First-principles data

Crystal, Space group, Method, Result
triclinic Ga4Cu3AgTe8, "P1, #1", r2SCAN+rVV10, D_calc 5.99 g/cm³; decomposition energy (negative if stable) 4 meV per atom; atomization energy per atom 3.29 eV atom⁻¹
LiIn2S3Br, Ima2, r2SCAN+rVV10, volume per atom 22.9 Å^3/atom